Computed values

At the DFT (r2SCAN) level, YCo2Al8 in Pbam, orthorhombic shows an enthalpy of formation of -0.43 eV atom⁻¹. According to r2SCAN shifted to the HSE06 gap, Sr7ZrSi6O21 in R-3, rhombohedral has a direct optical absorption onset E_onset at 1 μm⁻¹ of 6.66 eV, a theoretical absorption onset relative to the band gap of 0.45 eV, a direct optical absorption onset E_onset at 10 μm⁻¹ of 6.84 eV, an optical absorption coefficient for vertical transitions at a wavelength of 589 nm of 0.00 per μm and a η_max of an ideal 0.5 μm thick solar cell (direct transitions only) of 0.0 %.